Simulation summary

With r²SCAN, we obtain for TaCr4Al3 [P4/mmm] a crystal density of 6.797 g/cc, a mean distance to the closest neighbouring atom of 2.642 Å, a lattice constant a of 3.086 Å, a lattice parameter c of 12.06 Å and a mean distance between the chromium site and the 14 closest atoms of 2.828 Å.
Calculations on tetragonal Ir3Pt2Al5 [P4/mmm] with MACE-MPA-0 (machine-learned potential) yield an atomic volume of 14.1 Å³/atom.
Calculations on trigonal Mg6Ni2Ag [P-3m1] with LDA (remark: doubtful: it includes the strain energy of another functional's geometry) yield a heat of formation of -0.05 eV per atom.
Calculations on orthorhombic MnMoAs2 [Pmn2_1] (spins up-down-up-down) with N12 yield a maximum atom-resolved spin moment of 2.184 μB and an energy difference ΔE with respect to the FM-initialised solution of 140.2 meV per Mn atom.